[SevenNet-0 (machine-learned potential)] Cd₃F₂Br₄ (I4/mmm): arithmetic mean of the Voigt and Reuss shear moduli = 7.99 GPa, Hill-averaged Young's modulus = 21.73 GPa, elastic constant C11 = 38.06 GPa, elastic constant C12 = 20.73 GPa, elastic constant C13 = 10.71 GPa, elastic constant C33 = 78.55 GPa
[Stillinger-Weber (force field)] wurtzite CdTe (P6₃mc): arithmetic mean of the Voigt and Reuss shear moduli = 19.94 GPa, Hill-averaged Young's modulus = 51.76 GPa, elastic constant C11 = 70.60 GPa, elastic constant C12 = 30.36 GPa, elastic constant C13 = 26.98 GPa, elastic constant C33 = 73.95 GPa [lab value: CdTe (F-43m): shear modulus 14 GPa (polycrystal, 298 K); CdTe (phase not stated): Young's modulus 35.9 GPa (polycrystal, 77 K, hot-pressed Irtran)]
[LDA] PtS₂ (P6₃mc): arithmetic mean of the Voigt and Reuss shear moduli = 34.13 GPa, Hill-averaged Young's modulus = 86.86 GPa, elastic constant C11 = 198.9 GPa, elastic constant C12 = 80.66 GPa, elastic constant C13 = 31.40 GPa
[PET-OMat-S (machine-learned potential)] ordered W₀.₇₅Mo₀.₂₅O₃ (P4/mmm): arithmetic mean of the Voigt and Reuss shear moduli = 122.4 GPa, Hill-averaged Young's modulus = 308.2 GPa, elastic constant C11 = 570.6 GPa, elastic constant C12 = 35.09 GPa, elastic constant C13 = 33.14 GPa, elastic constant C33 = 570.9 GPa